[MEAM (force field)] Pd5V in Cmmm, (010) surface plane, thickness t = 11.4 Å: surface energy = 1.77 J/m2
[DFT-HSE06] rhombohedral Bi2Se3 in R-3m, Na substituting for Bi, 1 in 14 (remark: doubtful: it includes the strain energy of another functional's geometry): substitution energy = 0.59 eV